Computed values

* theta-dinickel silicide (space group P6_3/mmc): r2SCAN meta-GGA (remark: without LO-TO splitting) highest zone-center phonon 409 cm⁻¹
* Ag2HgGeTe4 (space group I-4), +0.75% biaxial strain in the (001) plane: MACE-MPA-0 (machine-learned potential) (remark: without LO-TO splitting) highest zone-center phonon 172 cm⁻¹